Calculated properties

Compound; Symmetry; System; Theory; Remark; Result
TaP; I41md, No. 109; brittle cleavage parallel to the (001) crystallographic plane, NbAs-type, cleaved between atomic layers 1.90 Å apart to give Ta- and P-terminated surfaces; DFT-r2SCAN; "not checked against measurements; r2SCAN probably overstates the clean faces' magnetism"; "rigid work of separation (both faces together, unrelaxed) 5.38 J/m²; peak traction (in rigid separation) 39.0 GPa; opening at the peak traction 0.6 Å; rigid work of separation per broken bond 1.85 eV"
Hf(N(CH3)2)4(g) + OH(g) → Hf(CH3NCH2)(N(CH3)2)3(g) + H2O(g); -; -; r2SCAN-D4//ωB97X-D3(BJ); the same calculation in ωB97M-V missed its lab check on transition metals' reaction enthalpies; reaction enthalpy at 298 K -123.6 kJ/mol
galena (PbS); Fm-3m; B on Pb's site, with the pure elements as reservoirs; DFT-HSE06; not checked against measurements; "formation energy with Fermi level in mid gap 1.05 eV; most stable charge with Fermi level in mid gap 1 e; formation energy with Fermi level at valence band top (charge +1) 0.65 eV"
GaN; -; In substitutional on Ga neighboring a Ga interstitial, defect charge of +3; DFT-r2SCAN; -; "Bader charge of N (one atom 0.2 Å from the defect's centre) -1.64 e; Bader charge of Ga (one atom 2.0 Å from the defect's centre) 1.58 e; Bader charge of Ga (mean over 2 atoms 2.1 Å from the defect's centre) 1.58 e; Bader charge of N (one atom 3.0 Å from the defect's centre) -1.60 e; Bader charge of N (mean over 3 atoms 3.1 Å from the defect's centre) -1.63 e; Bader charge of N (mean over 3 atoms 3.4 Å from the defect's centre) -1.58 e"
the gas-phase ion-pair formation e⁻ + CoCp(chd) → Co(chd)⁺ + Cp⁻ + e⁻; -; chd: 1,3-cyclohexadiene; B2GP-PLYP-D3(BJ)//ωB97X-D3(BJ); not checked against measurements; thermochemical threshold energy at 0 K 9.24 eV
inward diffusion of H at the Pd(111) surface; -; the most weakly bound atom of an adsorbed layer of 15.1 H atoms/nm² (9 per cell), with the others left on the surface, from its most stable site on the surface to that up to 2.15 Å deep; BEEF-vdW on rescaled rev-vdW-DF2 geometries; not checked against measurements; overall barrier (without zero-point energy) 0.38 eV
clean MgO(100) surface; -; N atom (bonded to 2 C and Zr) of intact adsorbed Zr(NMe2)4, surface coverage 0.71 nm⁻²; r2SCAN ΔSCF on r2SCAN+rVV10 geometries; its lab check passed, but had no case like this; core-level N 1s binding energy (from the vacuum level of the adsorbate-free surface, calibrated to one measured line) 401.90 eV
YAl3N4; Cm, No. 8; Rh substitutional on Y, atomically ordered alloy; G0W0 from r2SCAN + r2SCAN relaxation energies; "less sure for a partly filled d or f shell; a charge may not be stable; an unsure finite-size correction; the carriers may be the host's own; the host's gap may be too narrow; not converged with the cell's size; not checked against measurements"; transition level above valence band (+3/+2) -0.11 eV
β-Si3N4; P63/m, No. 176; Hf substitutional on Si neighboring an O substitutional on N, charge 0, spin 1/2, on the N site with 3 Si at a mean 1.73 Å, about Cs symmetry, nucleus: Si with 4 N at 1.66 to 1.76 Å, 3.05 Å from the atom with the most spin, mean of 2 alike; DD-PBE0 on HSE06 geometries; this charge is never the stable one; net spin on the atom (in its Voronoi cell) 0.014 electrons
a-InGaZnO4 with each replaced O exchanged for 2 F, 7.7 per nm², starting from the bare surface; -; recoil ejection of InF from the surface, kick along the outward normal to the group InF as a whole with ligands that it shared with its neighbours, which has 2 In-O, 3 In-F and 1 F-Zn bonds to the surface and whose In lies 1.78 Å below the highest atom, 1.16 nm² cell at 0 K; r2SCAN molecular dynamics; "not checked against measurements; may be off, as the trajectory didn't conserve energy well; a learned potential made the glass"; outward kinetic energy left to the InF3 once it has escaped (estimated after a recoil of 9.486 eV) 0.18 eV
Pd2Si; P-62m, No. 189; Nb diffusion via vacancies, Pd-substitutional, in a pair with V_Pd, rich limits at Δμ_i = 0 or zero vacancy formation energy, whichever is reached first, without other compounds; DFT-r2SCAN; "this method missed its lab check; diffusion in real samples may be far faster"; "activation energy of diffusion with equilibrium vacancies (Pd-rich) 3.26 eV; activation energy of diffusion with equilibrium vacancies (Si-rich) 2.22 eV"
dissociation of adsorbed CH3CH2OH into adsorbed CH3CHOH and H on the Ir(111) surface precovered with 1.9 MeCp ligands per nm²; -; supercell area of 1.61 nm²; rev-vdW-DF2; not checked against measurements; reaction energy (each species adsorbed separately) -0.18 eV
H-terminated Si(100)-(2×1) (one H per dimer atom); -; "band of the skeletal bend at CH bonded to two C and Hf (the 2nd highest in wavenumber of 3 such; 2 modes per cell) at the reacting site after the step Si-H* + Hf(MeCp)2Me(OMe) → Si-Hf(MeCp)2(OMe)* + CH4, 1.2 nm² surface cell"; r2SCAN+rVV10; the product may have lower forms; share of the named motion in the band 65 %
wurtzite ZnO, clean (10-10) surface; -; ordered monolayer of the thiol C6HF5S (R-SH → RS* + H*, R = pentafluorophenyl, H* on a surface anion); optB88-vdW on rev-vdW-DF2 geometries; this kind of calculation missed its lab check; packing density with the lowest energy per molecule (out of 2.39, 2.98 and 3.98) 2.98 molecules/nm²
gallium zinc oxide (amorphous, 1 Ga per 1 Zn); -; "O atom (bonded to 2 Ga and 1 Zn; 3.19 Å from the defect) at an O vacancy holding one H (charge -1; as H on metal; the missing O was bonded to 2 Ga and 1 Zn; nearest metals Ga at 1.9 Å, Zn at 2.1 Å, Ga at 2.6 Å, Zn at 3.0 Å and Zn at 3.1 Å)"; DFT-r2SCAN; "not checked against measurements; a learned potential made the glass; metals trap two of the electrons; without the cell's charged background, about 0.2 eV higher per unit of positive charge; with the core hole its sign may differ"; "initial-state O 1s binding-energy shift (relative to its element's mean in the defect-free film) -0.33 eV; initial-state O 1s binding-energy shift (relative to the same atom without the defect) -0.26 eV"
the reaction SiBrCH3* → SiCH3* + Br* on Si-terminated ZrSi2(021) (axes c < a < b); -; -; rev-vdW-DF2; not checked against measurements; reaction energy (each species adsorbed separately) -0.82 eV
indium zinc oxide (amorphous, 5 In per 1 Zn); -; "O atom (bonded to 3 In and 1 Zn; 3.27 Å from the defect) at an O vacancy (charge +2; the missing O was bonded to 4 In; nearest metals In at 2.3 Å, In at 2.7 Å, In at 2.7 Å, In at 2.8 Å and In at 3.4 Å)"; LAK on r2SCAN geometries; "such values missed their lab check; a learned potential made the glass"; quadrupole coupling C_Q of ¹⁷O -2.51 MHz
gaseous IrS3; -; name: iridium trisulfide; binary-encounter-Bethe (BEB) theory on G0W0 levels//ωB97X-D3(BJ); "not checked against measurements; spin-contaminated"; "total electron-impact ionization cross section at 10 eV 0.179 Å²; total electron-impact ionization cross section at 12 eV 1.47 Å²; total electron-impact ionization cross section at 15 eV 4.26 Å²; total electron-impact ionization cross section at 20 eV 8.46 Å²; total electron-impact ionization cross section at 30 eV 13.6 Å²; total electron-impact ionization cross section at 50 eV 17.1 Å²"
amorphous Ga2O3; -; "Ga atom (bonded to 4 O; to 5 O without the defect; 3.64 Å from the defect) at interstitial H (charge -1; as H on metal; nearest metals Ga at 1.6 Å, Ga at 2.5 Å, Ga at 3.0 Å, Ga at 3.2 Å and Ga at 3.3 Å)"; DFT-r2SCAN; "not checked against measurements; a learned potential made the glass; usually not the lowest form at this charge; includes a lasting rearrangement of the glass; without the cell's charged background, about 0.2 eV higher per unit of positive charge; with the core hole its sign may differ"; "initial-state Ga 1s binding-energy shift (relative to its element's mean in the defect-free film) 0.70 eV; initial-state Ga 1s binding-energy shift (relative to the same atom without the defect) 0.33 eV"
Si52N56H16 supercell representing Si-rich amorphous SiN:H with 13 at% H; -; reaction Si-H + HCl → Si-Cl + H2 of one molecule with one Si-H bond, attacked site SiH_1N_2Si_1, representative 1.48 Å bond, leaving H bound to 1 Si; transition-state theory on r2SCAN+rVV10; "not checked against measurements; the glass is a bond-switching model; the highest of 2 saddles; a higher saddle may lie on the way; no tunnelling or back reaction"; log10 of the prefactor in s⁻¹ (including the zero-point term, 900 °C) 13.8
Ti in fcc Al (at the Σ3 (111)[1-10] coherent twin STGB); -; substituted for Al, areal solute concentration 7.24 atoms/nm²; r2SCAN + Landauer transport; "this method missed its lab check on pure metals' clean boundaries; the solute hardly binds there; the solute's site lies off the boundary plane; may not be converged"; "specific resistance added to the clean boundary's 0.717 fΩ m²; specific resistance 0.852 fΩ m²; mean electron reflection probability 54.4 %; Landauer conductance per area 0.6379 ×10¹⁵ S/m²"
unsupported monolayer graphene; -; one impact of a neutral 25 eV Ar atom, incident along the normal, aimed at a point 0.1 Å from the highest C atom, on a line that passes 0.10 Å from C at the top and 1.36 Å from C at the top, slab at 0 K, at the moment of the greatest force on the projectile; DFT-r2SCAN; "not checked against measurements; one trajectory, not a mean"; potential energy (relative to the slab at rest and the projectile far away) 12.49 eV
Ni3Si; Pm-3m, No. 221; interstitial Au; PBEsol on r2SCAN geometries; "not checked against measurements; it pushes an atom of Ni off its site"; solution energy (against bulk Au) 4.67 eV
a-La2Si2O7; -; reaction Si-O + NH3 → Si-NH2 + H-O of one molecule with one Si-O bond, average of 2 typical bonds; rev-vdW-DF2 on r2SCAN+rVV10 geometries; "the same calculation in r2SCAN+rVV10 missed its lab check on reaction energies; a learned potential made the glass; the search is unsure in glasses with a metal; at some sites the attacked bond doesn't fully break; at some sites it includes a lasting rearrangement of the glass"; reaction energy (from the free gas and the empty glass, negative if favourable) 1.01 eV